Simulation summary

Calculations on intermetallic Zr$_6$FeZn (space group C2/m, monoclinic) with r²SCAN yield a mean spins by Hirshfeld partitioning (Fe) of 1.19 μB.

Calculations on Sr3Ru2O9 (space group P-1) with r²SCAN yield a net magnetization of 0.14 μ_B/atom.

Calculations on the holmium iridium germanide Ho$_4$Ir$_7$Ge$_6$ (space group Im$\bar{3}$m, cubic) with r²SCAN yield a V$_{zz}$ at the Ge nucleus of 0.86 ×10²¹ V/m², a magnitude of C$_Q$(Ge) of 4.09 MHz and a highest ν$_{NQR}$(Ge) of 0.681 MHz.

Calculations on a Se self-interstitial in Mg3 S2 Se1 (space group Immm, orthorhombic) with r2SCAN with HSE06 band edges yield a (2+/+) double donor level above the valence band of 0.10 eV and a (+/0) donor level above the valence band of 0.69 eV.